Compound, Case, Method, Remark, "Core-level Ru 3d5/2 binding energy (from the Fermi level, calibrated to one measured line) [eV]", Core-level Ru 3d5/2 binding-energy shift (relative to the substrate's own line) [eV]
"Ru(0001), with a quarter layer of O in hcp hollows (2×2)", "surface Ru atom (bonded to H and 9 Ru, and to Si of the adsorbate; 1.1 Å below the adsorbate-free surface's top heavy atom) beside reacted SiH2(NMe2)2 (split into C4H12N2Si (on O and Ru) and 2 × H (on Ru)), coverage 0.99 per nm²", RPBE ΔSCF on r²SCAN+rVV10 geometries, "its lab check passed, but had no case like this; other products may be lower", 279.72, -0.28